{"compound": "Sn2SSe", "space_group": "R-3m", "method": "rSCAN", "remark": "doubtful: it includes the strain energy of another functional's geometry", "formation energy [eV per atom]": -0.40}
{"compound": "ordered Cd1.5Zn1.5CS", "space_group": "Cmm2, #35", "method": "DFT (PBE)", "formation energy [eV per atom]": 0.32}
{"compound": "GeSi2O6", "space_group": "C2, #5", "method": "DFT (r2SCAN)", "remark": "doubtful: it includes the strain energy of another functional's geometry", "formation energy [eV per atom]": -2.61}
{"compound": "delafossite EuCuO2", "method": "SevenNet-l3i5 (machine-learned potential)", "formation energy [eV per atom]": -1.94}